- La6Pt3Ag (P21/m): r2SCAN ΔHf -0.8 eV/atom
- ScRhPtAl (F4̄3m): r2SCAN reflectivity at 450 nm 36 %, reflectivity at 550 nm 35 %, reflectivity at 633 nm 51 %, reflectivity at 650 nm 54 %